OH2 on Se's site in free-standing monolayer 2H-WSe2
functional: hybrid DFT (HSE06)
charge state with the lowest formation energy at midgap EF: 0.00 e
most positive thermodynamically stable charge: 2 e
lower limit of the stable charge-state range: 0.00 e

P on S's site in free-standing monolayer WS2 (2H) under 4% biaxial tension
functional: hybrid DFT (HSE06)
charge state with the lowest formation energy at midgap EF: -1 e
most positive thermodynamically stable charge: 0.00 e
lower limit of the stable charge-state range: -1 e